Calculated properties

a (010)-oriented Ru2Co3Ni2 surface (Cm) (3.6 Å film) was studied in r2SCAN, where its density of states within about 0.2 eV of the Fermi energy equals 0.920 states/eV per atom, its electron spin polarization in an energy window around E_F equals -56.40 % and its maximum atom-resolved spin moment equals 2.146 μ_B.
a (100)-oriented Pd5Au2Sb surface (I4/mmm) (10.2 Å film) was studied in v2-sregTM, where its density of states within about 0.2 eV of the Fermi energy equals 0.543 states/eV per atom.
a (11-20)-oriented Ti2Ir3Sn2 surface (R3m) (4.4 Å film) was studied in optB88-vdW, where its density of states within about 0.2 eV of the Fermi energy equals 0.842 states/eV per atom.
Within PBEsol, a (101)-oriented Rh2In2Sn surface (P4/mbm) (11.4 Å film) is found to have a density of states within about 0.2 eV of the Fermi energy of 0.552 states/eV per atom.
Within r2SCAN, the (001) surface of Ti5WRu6 (Immm) (12.9 Å film) is found to have a density of states within about 0.2 eV of the Fermi energy of 0.588 states/eV per atom.
Within HSE06, Y2HfGa2 (P4/mbm) (remark: doubtful) is found to have a density of states within about 0.2 eV of the Fermi energy of 0.415 states/eV per atom.
Within r²SCAN+rVV10, a (10-10)-oriented CoPdSb2 surface (P-3m1) (6.8 Å film) is found to have a density of states within about 0.2 eV of the Fermi energy of 0.773 states/eV per atom.
V3C (Cmcm) was studied in optB88-vdW, where its density of states within about 0.2 eV of the Fermi energy equals 0.534 states/eV per atom.
Within MS0, ScTiO (P4/nmm) is found to have a density of states within about 0.2 eV of the Fermi energy of 0.708 states/eV per atom.
C49 TiSi2 (Cmcm) was studied in LDA, where its density of states within about 0.2 eV of the Fermi energy equals 0.266 states/eV per atom.
Within HSE06, the (100) surface of CaNiSb2 (P4/nmm) (10.8 Å film) (remark: doubtful) is found to have a density of states within about 0.2 eV of the Fermi energy of 0.489 states/eV per atom.
a (110)-oriented Ag4Zn5Al surface (P4/mmm) (7.9 Å film) was studied in LDA (VWN), where its density of states within about 0.2 eV of the Fermi energy equals 0.333 states/eV per atom.
Within BEEF-vdW, the (010) surface of TaRuSi (Pnma) (5.8 Å film) is found to have a density of states within about 0.2 eV of the Fermi energy of 0.960 states/eV per atom.
Within HISS, the (111) surface of In3Sn (Pm-3m) (10.8 Å film) (remark: doubtful) is found to have a density of states within about 0.2 eV of the Fermi energy of 0.440 states/eV per atom.
Within r²SCAN+rVV10, the (110) surface of Sc5CoAg4 (P4/mmm) (6.9 Å film) is found to have a density of states within about 0.2 eV of the Fermi energy of 0.871 states/eV per atom and a maximum atom-resolved spin moment of 1.355 μ_B.
a (100)-oriented MoNiSi surface (Pnma) (8.9 Å film) was studied in LDA, where its density of states within about 0.2 eV of the Fermi energy equals 0.614 states/eV per atom.
a (101)-oriented Y8InSe4 surface (I4/m) (3.8 Å film) was studied in HSE06, where its density of states within about 0.2 eV of the Fermi energy equals 0.680 states/eV per atom.
Within r²SCAN+SOC, a (100)-oriented Sr8Ag surface (I4/mmm) (13.7 Å film) is found to have a density of states within about 0.2 eV of the Fermi energy of 1.278 states/eV per atom.
Within r²SCAN-L, Hf2Nb2C3 (C2/m) is found to have a density of states within about 0.2 eV of the Fermi energy of 0.316 states/eV per atom.
YZr2Ga (Cmcm) was studied in PBEsol, where its density of states within about 0.2 eV of the Fermi energy equals 1.032 states/eV per atom, its G_VRH equals 31.17 GPa, its Young's modulus (Voigt–Reuss–Hill average) equals 82.74 GPa, its isotropic Poisson ratio (VRH) equals 0.327, its aggregate compressional wave velocity V_P equals 4.410 km s⁻¹ and its S-wave velocity of the polycrystalline material equals 2.235 km s⁻¹.
Within HSE06, a (100) film of YIr2P2 (about 8 Å thick (on the ordered crystal's own axes), with Pt for the outermost Ir) is found to have a density of states within about 0.2 eV of the Fermi energy of 0.448 states/eV per atom.
a (100)-oriented SrNiGeN surface (P4/nmm) (3.8 Å film) was studied in HSE06 (remark: doubtful), where its density of states within about 0.2 eV of the Fermi energy equals 0.157 states/eV per atom.
chromium monogermanide (P6/mmm) was studied in PBEsol, where its density of states within about 0.2 eV of the Fermi energy equals 0.834 states/eV per atom.
YPt2Cu2 (I4/mmm) was studied in mTASK, where its density of states within about 0.2 eV of the Fermi energy equals 0.282 states/eV per atom.